Computed values

Within PBEsol, CoCuFeGeSn (#51) (up-up-down-down magnetic structure) (remark: doubtful) is found to have an energy difference E − E(ferromagnetic start) of 39.25 meV per Fe atom.
Cu3In2Sn3 (#166) was studied in LDA (remark: without LO-TO splitting), where its highest phonon wavenumber at q = 0 (without LO–TO splitting) equals 244 1/cm.